| crystal | symmetry | system | method | remark | result |
|---|---|---|---|---|---|
| hydrogen-terminated silicon (110) with one Si-H bond per top-layer atom | - | etch step (*Si)(*SiH)SiI2 → the surface without it + SiI2(g) (SiI2 leaving; once the site has reacted with 1 HI), computational cell spanning 1.25 nm² in the surface plane | HSE06-D3(BJ)//r2SCAN+rVV10 with a ωB97M-V cluster correction | r2SCAN+rVV10 missed its lab check on desorption | reaction energy (to the separated products) 1.10 eV; desorption energy of the gaseous product 0.68 eV |
| the reaction Ni(iPr-amd)2* + H* → Ni(iPr-amd)* + HiPr-amd* on Ni/Si-terminated NiSi(010) (axes b < a < c) | - | HiPr-amd: N,N'-diisopropylacetamidine, iPr-amd: N,N'-diisopropylacetamidinate | rev-vdW-DF2 | this method puts whole depositions too far uphill; the surface itself rearranges | reaction energy (each species adsorbed separately) -2.43 eV |
| amorphous In-Ga-Zn oxide (In:Ga:Zn = 1:3:6) | - | O atom (bonded to 4 Zn; to 5 Zn without the defect; 3.06 Å from the defect) at an O vacancy holding one H (charge +1; as H on metal; the missing O was bonded to 1 Ga and 3 Zn; nearest metals Zn at 1.7 Å, Zn at 2.1 Å, Ga at 2.7 Å, Zn at 2.7 Å and Ga at 3.5 Å) | LAK on r2SCAN geometries | such values missed their lab check; a learned potential made the glass; the sign means little, as η is near 1 | quadrupole coupling C_Q of ¹⁷O -2.51 MHz |
| Tm-doped tetragonal (P42/nmc) HfO2 with Tm on 6.25% of cation sites and compensating vacancies on 1.56% of O sites | - | cell and ions relaxed to zero stress, single Hf30Tm2O63 SQS cell | DFT (r2SCAN) | not checked against measurements; the tetragonal cell is distorted, and is tetragonal only on average | mean optical permittivity 4.66 |
| initially bare Ge(100), with buckled dimers (p(2×2)), after adsorbing 9.4 I per nm² | - | 1.28 nm² cell | r2SCAN+rVV10 | a rebuilt layer, which a real surface needn't reach; from a provisional projection | mean ICOHP of the intact back bonds to Ge before the modification (surface Ge bonded to 1 I of the added atoms) -4.94 eV; mean ICOHP of the intact back bonds to Ge after the modification (surface Ge bonded to 1 I of the added atoms) -4.79 eV |
| H-terminated AlN(0001) apart from the reaction site | - | reaction In(CH3)3(g) + NH2* → NH(In(CH3)2)* + CH4(g) (exchange with a surface group; the two bonds swap partners) at a surface Al atom, 75% H coverage of the top-layer atoms, H bonded to a neighbouring Al, lateral cell area 1.00 nm² | transition-state theory on rev-vdW-DF2//r2SCAN+rVV10 | not checked against measurements; a lower path may exist; other bonds change too; the surface rearranged as it relaxed | log10 of the rate of crossing the barrier in s⁻¹ (from the gas at 1 Torr, per free site, 1100 °C) -0.6; log10 of the rate of crossing the barrier in s⁻¹ (from the gas at 1 Torr, per free site, 1350 °C) -0.3; log10 of the rate of crossing the barrier in s⁻¹ (from the gas at 1 Torr, per free site, 1600 °C) -0.1 |
| ferroelectric o-phase (Pca21) Hf0.5Zr0.5O2 (001) layer between two grounded O-terminated IrO2 (100) contacts | - | 8 cation planes thick, ordered alloy, rutile IrO2 strained to fit the film, abrupt single-domain model, polarization counted from cubic fluorite, with 1/2 O added and 1/2 H added for each outermost cation at its top interface | TASK on r2SCAN+rVV10 geometries | not checked against measurements; sensitive to spin | difference between the polarities in the two interfaces' mean electron barrier (polarized up minus down) 1.03 eV |
| ordered Hf0.5Zr0.5O2 | No. 7 | C_{O}–Sc_{Hf} complex, +1 charge state, polar o-phase, Hf and Zr ordered on alternate (001) planes, O site with O–Hf = 2.04–2.13 Å (×2) and O–Zr = 2.17 Å (×1) | DFT (r2SCAN) | such values missed their lab check; the ground state's spin is unsure | initial-state O 1s binding-energy shift from the perfect crystal (one atom 3.3 Å from the defect's centre, the 3rd highest in value of 3 sorts there) -0.11 eV; initial-state O 1s binding-energy shift from the perfect crystal (one atom 3.3 Å from the defect's centre, the 2nd highest in value of 3 sorts there) 0.19 eV; initial-state O 1s binding-energy shift from the perfect crystal (one atom 3.3 Å from the defect's centre, the highest in value of 3 sorts there) 0.50 eV; initial-state O 1s binding-energy shift from the perfect crystal (one atom 3.6 Å from the defect's centre) 0.07 eV; initial-state O 1s binding-energy shift from the perfect crystal (one atom 3.7 Å from the defect's centre) 0.20 eV; initial-state O 1s binding-energy shift from the perfect crystal (one atom 5.1 Å from the defect's centre) 0.37 eV |
| hydroxylated m-ZrO2(-111) (4.5 bridging OH nm⁻²) | - | reaction O-H* + (O)2Zr(NEtMe)2* → (O)3Zr(NEtMe)* + HNEtMe (later ligand exchange; following O-H* + Zr(NEtMe)4 → O-Zr(NEtMe)3* + HNEtMe and then O-H* + O-Zr(NEtMe)3* → (O)2Zr(NEtMe)2* + HNEtMe; the grafted Zr is bonded to four O of the surface), calculated in a cell of 1.33 square nanometers | transition-state theory on rev-vdW-DF2//r2SCAN+rVV10 | r2SCAN+rVV10 missed its lab check on barriers; may be largely strain; the products lie above the transition state | log10 of the rate constant of crossing the barrier in s⁻¹ (from an intermediate, 100 °C) 5.2; log10 of the rate constant of crossing the barrier in s⁻¹ (from an intermediate, 200 °C) 6.7; log10 of the rate constant of crossing the barrier in s⁻¹ (from an intermediate, 300 °C) 7.7; log10 of the rate constant of crossing the barrier in s⁻¹ (from an intermediate, 400 °C) 8.4 |
| beta-Si3N4 (0001) (clean surface) | - | surface Si atom (bonded to 3 N, and to F of the adsorbate; 0.3 Å below the adsorbate-free surface's top heavy atom) beside intact adsorbed CHF3, adsorbed at a surface density of 0.67 × 10¹⁴ per cm² | r2SCAN+rVV10 | the surface is metastable, as it has a lower form; at best metastable, as a reacted form is lower | shortest bond length Si-N 1.61 Å; longest bond length Si-N 1.78 Å; bond length Si-F (to the adsorbate) 1.80 Å |
| the gas-phase dissociative electron attachment e⁻ + CoCp(CO)(CNMe) → Co(CO)(CNMe)⁻ + Cp | - | CNMe: methyl isocyanide | ωB97M-V//ωB97X-D3(BJ) | not checked against measurements; the double hybrid and the other functionals disagree; a ground state's spin is unsure; spin-contaminated | thermochemical threshold energy at 0 K 2.66 eV |
| amorphous Cu50Zr50 with one Zr atom replaced by V | - | site average | RPBE on r2SCAN geometries | the same calculation in r2SCAN missed its lab check; a learned potential made the glass; only 1 site gave a value; sites were chosen for an easy hop of the host's atom | activation energy of the vacancy hop relative to Zr's own (barrier difference less binding) 0.66 eV |
| amorphous 2:1:3 indium-gallium-zinc oxide | - | O atom (neighbours In at 2.15 Å (which has 6 O), In at 2.15 Å (6 O), In at 2.18 Å (5 O), In at 2.19 Å (5 O); 2.98 Å from the defect) at an O vacancy holding one H (charge +1; as H on metal; the missing O was bonded to 2 In and 2 Zn; nearest metals Zn at 2.0 Å, In at 2.3 Å, In at 2.3 Å, Zn at 3.0 Å and Zn at 3.1 Å) | DFT (r2SCAN) | not checked against measurements; a learned potential made the glass; without the cell's charged background, about 0.2 eV higher per unit of positive charge; with the core hole its sign may differ | initial-state O 1s binding-energy shift (relative to its element's mean in the defect-free film) 0.62 eV; initial-state O 1s binding-energy shift (relative to the same atom without the defect) 0.47 eV |
| InAl3As4 | P-43m | Cr on Al's site, an ordered alloy | r2SCAN with HSE06 band edges | a charge may not be stable; this method missed its lab check | lowest stable charge -2 e |
| AlRh | No. 221 | Zn diffusion by exchange with a vacancy, substituting for Al, as a complex with a vacant Al site | PBEsol on r2SCAN geometries | not checked against measurements; activation energies built on it missed their lab check | migration barrier (in all three dimensions) 2.11 eV; top of the highest hop in which the guest moves (above the lowest guest-vacancy pair) 1.94 eV |
| polar orthorhombic HfO2 | No. 29 | Si_{Hf}–O_{i} complex, charge +2, at a 3-fold site of O, C1 symmetry, local vibrational mode: the highest of 4, an asymmetric O-O-Si stretch | HSE06 at r2SCAN's lattice | its lab check passed, but had no case like this | harmonic wavenumber 1044 cm-1 |
| bare Si0.5Ge0.5(100), with buckled dimers (p(2×2)) | - | C atom (bonded to H, 2 C and O) of intact adsorbed iPrOH, coverage 0.82 per nm² | PBEsol ΔSCF on r2SCAN+rVV10 geometries | one random arrangement of the alloy; less sure, as electrons probably drifted into a level that the hole pulls down | core-level C 1s binding energy (from the vacuum level of the adsorbate-free surface, calibrated to one measured line) 292.02 eV |
| amorphous Ga-Zn oxide (Ga:Zn = 2:1) | - | O atom (bonded to 3 Ga and 1 Zn; to 2 Ga and 1 Zn without the defect; 3.48 Å from the defect) at an O vacancy holding one H (charge -1; as H on metal; the missing O was bonded to 3 Ga; nearest metals Ga at 1.7 Å, Ga at 1.8 Å, Ga at 2.2 Å, Zn at 2.9 Å and Ga at 3.1 Å) | DFT (r2SCAN) | not checked against measurements; a learned potential made the glass; metals trap two of the electrons; without the cell's charged background, about 0.2 eV higher per unit of positive charge; with the core hole its sign may differ | initial-state O 1s binding-energy shift (relative to its element's mean in the defect-free film) 0.34 eV; initial-state O 1s binding-energy shift (relative to the same atom without the defect) -0.11 eV |
| amorphous indium-zinc oxide (2:1 In:Zn) | - | O atom (bonded to 3 In and 1 Zn; 3.03 Å from the defect) at interstitial H (charge -1; as a hydroxyl; nearest metals Zn at 2.1 Å, Zn at 2.4 Å, In at 2.7 Å, In at 2.8 Å and In at 2.9 Å) | DFT (r2SCAN) | such values missed their lab check; a learned potential made the glass; it may ionize in a larger cell; metals trap two of the electrons, and in HSE06 such forms are almost never as stable as charge +1 | quadrupole coupling C_Q of ¹⁷O 1.84 MHz; field-gradient asymmetry η 0.27 |
| SiO2/Si(001) under 1.5% biaxial tension | - | Si atom (bonded to 2 O at 1.63 to 1.66 Å and 2 Si at 2.37 to 2.43 Å; 3.8 Å from the defect's centre; 2.1 Å into the Si from the interface) at a Si vacancy (charge 0; 2.1 Å into the Si from the interface) in a stack | r2SCAN ΔSCF on HSE06 geometries | atoms' shifts narrowly missed their lab check; one small model of the interface; atoms move off their sites; the frozen core made Si's shifts 12% too large in test molecules | core-level Si 2p binding-energy shift (relative to the same atom without the defect) 0.93 eV |
| a single Co adatom on two layers of pseudomorphic Ru on Ir(111) | - | - | r2SCAN+rVV10 | the added element's arrangement is assumed | distance to the nearest Ru atom (at the easiest hop's saddle) 2.36 Å; height above the clean surface's outermost atom (at the easiest hop's saddle) 1.84 Å; Bader charge (at the easiest hop's saddle) 0.21 e; magnitude of its Hirshfeld spin moment (at the easiest hop's saddle) 2.27 μB |
| an extra Co atom in amorphous LaAlO3 | - | charge +3, Fermi level at mid-gap, mean over cells' lowest sites | HSE06 on r2SCAN geometries | not checked against measurements; a learned potential made the glass | solution energy (against a free Co atom) -2.32 eV |
| Sb-substituted CdTe (F-43m, 3.12% Sb occupancy on the Te site, 4.5×10²⁰ cm⁻³) | - | periodic doping, neutral charge state, lattice vectors held at pristine r2SCAN+rVV10 values, SOC off | TASK on r2SCAN geometries | not checked against measurements | theoretical band gap of the undoped host 1.981 eV |
| non-crystalline In2O3 | - | O atom (bonded to 4 In at 2.10 to 2.28 Å), quenched structure 7, no defects | HSE06 on r2SCAN geometries | such values missed their lab check; a learned potential made the glass | quadrupole coupling C_Q of ¹⁷O -1.84 MHz |
| amorphous gallium-zinc oxide (1:1 Ga:Zn) | - | Ga atom (neighbours O at 1.86, 1.87, 1.88, 2.09 and 2.15 Å; nearest metal Zn at 2.90 Å; 2.61 Å from the defect) at interstitial H (charge +1; as a hydroxyl; nearest metals Ga at 2.4 Å, Zn at 2.6 Å, Zn at 2.6 Å, Ga at 2.6 Å and Zn at 2.7 Å) | DFT (r2SCAN) | not checked against measurements; a learned potential made the glass; without the cell's charged background, about 0.2 eV higher per unit of positive charge; with the core hole its sign may differ | initial-state Ga 1s binding-energy shift (relative to its element's mean in the defect-free film) 0.62 eV; initial-state Ga 1s binding-energy shift (relative to the same atom without the defect) 0.62 eV |
| (001)-oriented polar orthorhombic HfO2 (space group Pca2_1) between short-circuited (110)-oriented molybdenum electrodes | - | 8 cation planes thick, bcc Mo strained to fit the film, abrupt single-domain model, polarization counted from cubic fluorite, with 1/2 O added for each outermost cation at its top interface | LDA on r2SCAN+rVV10 geometries | not checked against measurements | difference between the polarities in the two interfaces' mean electron barrier (polarized up minus down) -0.28 eV; energy difference between the polarities (polarized up minus down) -0.02 J/m² |
| COOH/Ru(10-15) precovered with dmbd at a density of 1.2 nm⁻² | - | 1.69 nm² cell, dmbd: 2,3-dimethylbutadiene | rev-vdW-DF2 | this method missed its lab check on clean surfaces | formation energy (against H2O(g), CH4(g) and H2(g)) 0.70 eV |
| tetragonal TiSrO3 | No. 140 | Hg_{Ti}, charge -1, spin 1/2, about C1 symmetry, nucleus: O with 1 Ti at 1.76 Å, 1 Hg at 2.26 Å and 3 Sr at 2.48 to 2.88 Å, 2.26 Å from the atom with the most spin | PBEsol on HSE06 geometries | this charge is never the stable one; some of the distortion may be the host's own | isotropic ¹⁷O hyperfine coupling a 4.38 MHz; axial ¹⁷O hyperfine coupling b (A∥ = a + 2b) 0.20 MHz; quadrupole coupling eQVzz/h of ¹⁷O 1.14 MHz; net spin on the atom (in its Voronoi cell) -0.003 electrons |
| cleavage of NiCl2* into NiCl* + Cl* on a δ-Ni2Si(100) slab (cell axes b < a < c) terminated by Ni and pre-covered by 11.5 H per nm² | - | 1.05 nm² of surface per periodic cell | r2SCAN+rVV10//rev-vdW-DF2 | the same calculation in rev-vdW-DF2 missed its lab check on clean surfaces' barriers; the layer rearranges into a higher form than its reference, and a lower one may exist | reverse activation barrier from the separately adsorbed products 1.02 eV |
| Si-Cl bond scission by NH3 in the halogen-etched Si model cluster Si(SiH3)3-Cl in water | - | 3 additional explicit water molecules, 1 M etchant, associative mechanism | LC-ωPBE-D3(BJ)/SMD//B3LYP-D4 | this method missed its lab check; the change with temperature is unreliable; rough, as its top isn't a saddle | log10 of the Eyring rate per bond in s⁻¹ (80 °C, 1 mol/L of etchant) 5.2 |
| alpha-cristobalite SiO2 (101) surface carrying 4.9 × 10¹⁴ single silanols/cm² | - | band of the O-H stretch of weakly hydrogen-bonded OH bonded to Si (one mode per cell) at the reacting site before the step Si-O-H* + HfCl4 → Si-O-HfCl3* + HCl (earlier: SiCl4 binds at O-H and loses Cl as HCl, then H2O replaces the grafted group's Cl with OH, releasing HCl (three times)), cell covering 1.6 square nanometres | rev-vdW-DF2 | - | mean length of the stretching bonds 0.977 Å |
| a shorted capacitor of polar (Pca21) ZrO2 (111) between Ru(0001) electrodes | - | 6 cation planes thick, hcp Ru strained to fit the film, abrupt single-domain model, polarization counted from cubic fluorite, with 1/2 N added for each outermost cation at its top interface, polarized toward the top interface, at the interface that the polarization points toward | r2SCAN+rVV10 | not checked against measurements | areal density of contacts from the film's Zr to the electrode's Ru 28.4 per nm²; shortest length of contacts from the film's Zr to the electrode's Ru 2.86 Å; mean length of contacts from the film's Zr to the electrode's Ru 3.39 Å |